Simulation summary

formula, symmetry, system, method, local magnetic moment on Si [Bohr magnetons], defect relaxation volume [Å3], d_min(Si-Hf) [Å]
hafnium (Hf), P6₃/mmc, Si in an interstitial position, DFT (r2SCAN), 0, 23.2, 2.49